With DFT-r2SCAN, we obtain for BeZn<sub>3</sub>S<sub>2</sub>Se<sub>2</sub> [Pm, no. 6] a lowest optical phonon at the zone centre (negative if imaginary) of 58.37 cm⁻¹.
Calculations on ScInN<sub>2</sub> [P-4m2, no. 115] with HSE06+BSE yield a refractive index at 589 nm with excitons of 2.808.